DFT results

At the r2SCAN+rVV10 level, tetragonal Ca2 O4 Ti1 in I4/mmm shows a volume of 12.3 Å³ per atom.